Computed values

At the DFT-PBEsol level, BaAl₂O₄ (barium monoaluminate) (C2) (under uniaxial strain of -2.4% in the [001] direction) shows a static relative permittivity of 11.7.

At the DFT-r2SCAN level, Ba₃HfZr₂O₉ (P3̄m1) shows a static relative permittivity of 47.1.

According to DFT-r2SCAN, Cu3Au-type VPt₃ (under uniaxial strain of +2% in the [111] direction) has a lowest optical-branch frequency at the BZ center (negative for an imaginary mode) of 106.7 cm^-1.

At the MACE-MPA-0 (machine-learned potential) level, LaYPdCu (Amm2) (remark: without LO-TO splitting) shows a highest optical phonon frequency at Γ of 133 cm^-1.

According to DFT-PBEsol, Ba₃GaO (Pm3̄m) has a bulk modulus K of 37 GPa.

At the PET-MAD-S 1.6 (machine-learned potential) level, HfNF (R3̄m) shows a lowest optical-branch frequency at the BZ center (negative for an imaginary mode) of 111.5 cm^-1.

According to DFT-PBEsol, SrPb₅Te₆ (C2/m) (remark: without LO-TO splitting) has a highest optical phonon frequency at Γ of 125 cm^-1.

According to mBEEF, NaBeP (P4/nmm) has an average electron effective mass of 0.49 m₀.

At the DFT (LDA) level, Cs₂AgCl (Cmcm) (remark: without LO-TO splitting) shows a highest optical phonon frequency at Γ of 151 cm^-1.

At the AFQMC level, K2SnH6 (P-3m1) shows an atomisation energy per atom of 2.158 eV atom⁻¹.

At the DFT-HSE06 level, LiLa₂AuO₂Se₂ (P4̄m2) (under biaxial strain of +2.4% in the (001) plane, other dimensions fixed) shows a calculated VBM–CBM gap of 2.01 eV.

At the r²SCAN+D3(BJ)-ATM level, 4H-tin(IV) sulfide (+1.5% [11̄00]/[112̄0] shear strain) shows an E(ε) − E(0) of 0.806 meV atom⁻¹ and a τ_shear of 0.740 GPa.

At the HSE06+D3(BJ) level, V₂MoTe₆ (C2/m) (under uniaxial strain of -2.25% in the [010] direction) shows a calculated VBM–CBM gap of 0.00 eV.

According to HSE12s, ordered Sr₀.₅Ca₀.₅Rh₂Sn₂ (Cmmm) has a N(E) within ~0.2 eV of EF of 0.277 states/eV per atom.

At the AM05 level, TlInSeCl₆ (I4̄) (remark: doubtful: it includes the strain energy of another functional's geometry) shows a ΔHf of -0.58 eV atom⁻¹.

According to DFT (LDA), Hf₂WAg (P4/mmm) has a calculated VBM–CBM gap of 0.00 eV.